Calculated properties

a-InGaZnO4 (6.9 OH/nm²), surface Ga atom (bonded to 4 O, and to N of the adsorbate; 2.3 Å below the adsorbate-free surface's top heavy atom) beside intact adsorbed aniline, at a coverage of 0.86/nm²
functional: r²SCAN ΔSCF on r²SCAN+rVV10 geometries
remark: its lab check passed, but had no case like this; one small patch, and a learned potential made the glass; the surface is metastable, as it has a lower form; its calibration, in a metal, may not carry over
Ga 2p3/2 binding energy (referenced to the vacuum level of the adsorbate-free surface, calibrated to one measured line): 1122.18 eV